Simulation summary

compound & space group & theory & mean In–neighbor distance (10 nearest neighbors) [Å] \\
\hline
Sr2MgIn3 & Cm & DFT (r2SCAN) & 3.372 \\